Calculated properties

Task: estimate the PBEsol result for orthorhombic VAl₃Fe₆Si₂ (Cmmm, No. 65) (-0.8% [001] uniaxial strain).
Answer: N(E) within ~0.4 eV of EF 0.739 states/eV per atom, strain-induced change in total energy 0.673 meV atom⁻¹ and σ (uniaxial, tension positive) -2.458 GPa

Q: What does r2SCAN give for monoclinic Pt₈IrCo₃ (C2/m, No. 12)?
A: The N(E) within ~0.4 eV of EF is 0.849 states/eV per atom, the spin polarization P close to the Fermi level is -24.22 %, the Voigt–Reuss–Hill shear modulus is 105.2 GPa, the Young's modulus (Voigt–Reuss–Hill average) is 277.1 GPa, the highest Gamma-point phonon wavenumber of the calculated cell is 215.6 1/cm and the highest spin moment of any atom is 2.247 Bohr magnetons.